H at an interstitial site in amorphous Ga-Zn oxide (Ga:Zn = 2:1 at. ratio)
functional: HISS
remark: a learned potential made the glass; not checked against measurements; in r2SCAN it would probably ionise first at some sites
standard deviation over sites of the lowest single-hop barrier (charge -1, H moves among the metals): 0.31 eV

V_O in a-In2O3
functional: DD-PBE0
remark: a learned potential made the glass; not checked against measurements
standard deviation over sites of the lowest single-hop barrier (charge +2, the vacancy moves): 0.30 eV

an O vacancy in amorphous In-Ga-Zn oxide (In:Ga:Zn = 1:4:1)
functional: HISS
remark: a learned potential made the glass; not checked against measurements; in r2SCAN it would probably ionise first at most sites; a larger cell would probably lower r2SCAN's barrier at most sites
standard deviation over sites of the lowest single-hop barrier (charge 0, the vacancy moves): 0.76 eV